Computed values

V2NiRh [Cmcm] / MACE-MPA-0 (machine-learned potential) (remark: without LO-TO splitting) / ω_max(Γ): 235 cm⁻¹